First-principles data

Q: What does r2SCAN meta-GGA give for NbN (space group Fm-3m)?
A: The near-Fermi-level density of states (DOS, window half-width ≈ 0.2 eV) is 0.476 states/eV per atom.

Task: estimate the GGA-PBE result for rhombohedral TiAl (space group R3̄m).
Answer: near-Fermi-level density of states (DOS, window half-width ≈ 0.2 eV) 1.117 states/eV per atom